First-principles data

DFT-r2SCAN gives NbNi<sub>8</sub> (I4/mmm, #139) (remark: doubtful; without LO-TO splitting) a highest-frequency Γ mode without LO–TO splitting of 280 cm^-1.
PET-OMat-S (machine-learned potential) predicts that Fe<sub>3</sub>Ni<sub>2</sub> (Pmna, #53) (remark: without LO-TO splitting) has a highest-frequency Γ mode without LO–TO splitting of 311 cm^-1.
DFT-PBEsol gives ZrPd<sub>2</sub>Cu (Pmmn, #59) (remark: without LO-TO splitting) a highest-frequency Γ mode without LO–TO splitting of 216 cm^-1.
PET-OMat-S+D3(BJ) (machine-learned potential) gives ordered GaAs<sub>0.8</sub>Sb<sub>0.2</sub> (I-4, #82) (remark: without LO-TO splitting) a highest-frequency Γ mode without LO–TO splitting of 260 cm^-1.
DFT-PBEsol gives SrNiCu2 (R3m) (remark: without LO-TO splitting) a highest-frequency Γ mode without LO–TO splitting of 262 cm^-1.
DFT-PBEsol gives ZrTi<sub>2</sub>In<sub>5</sub> (I4/mmm, #139) (remark: without LO-TO splitting) a highest-frequency Γ mode without LO–TO splitting of 256 cm^-1.
DFT-PBEsol gives W<sub>3</sub>Mo<sub>2</sub>Ni (Amm2, #38) (remark: without LO-TO splitting) a highest-frequency Γ mode without LO–TO splitting of 261 cm^-1.
PET-OMat-S (machine-learned potential) gives Ti<sub>4</sub>Pd<sub>4</sub>Au<sub>3</sub> (I4/mmm, #139) (remark: without LO-TO splitting) a highest-frequency Γ mode without LO–TO splitting of 243 cm^-1.
PET-MAD-S 1.6 (machine-learned potential) predicts that PdAu<sub>2</sub>Zn<sub>6</sub> (C2/m, #12) (remark: without LO-TO splitting) has a highest-frequency Γ mode without LO–TO splitting of 184 cm^-1.
PET-MAD-S 1.6 (machine-learned potential) predicts that Ta<sub>2</sub>WMo<sub>2</sub> (Fmm2, #42) (remark: without LO-TO splitting) has a highest-frequency Γ mode without LO–TO splitting of 196 cm^-1.
PET-OMat-S (machine-learned potential) predicts that K2TiBr4I2 (C2/m) (remark: without LO-TO splitting) has a highest-frequency Γ mode without LO–TO splitting of 247 cm^-1.
DFT-PBEsol gives Rh<sub>2</sub>In<sub>9</sub> (P2<sub>1</sub>/c, #14) (remark: without LO-TO splitting) a highest-frequency Γ mode without LO–TO splitting of 226 cm^-1.